DFT results

HSE06 hybrid DFT predicts that F on C's site in 3C-SiC (F-43m) (3C polytype, charge +2, spin 1/2, about C3v symmetry, nucleus: Si with 3 C at 1.81 to 1.82 Å, with the most spin, mean of 3 alike) (remark: probably depends on the cell's size; the isotropic part lacks core polarization) has an isotropic hyperfine constant a(²⁹Si) of -26.1 MHz and an anisotropic ²⁹Si hyperfine constant b (A∥ = a + 2b) of -13.9 MHz.
PBEsol on HSE06 geometries gives the C_Si–H_i pair in zincblende SiGe (F-43m, cubic) (an ordered alloy, charge 0, spin 1/2, about C3v symmetry, nucleus: Si with 4 Ge at 2.35 to 2.40 Å, 2.35 Å from the atom with the most spin, mean of 3 alike) (remark: the isotropic part lacks core polarization) an isotropic hyperfine constant a(²⁹Si) of 8.49 MHz and an anisotropic ²⁹Si hyperfine constant b (A∥ = a + 2b) of 0.77 MHz.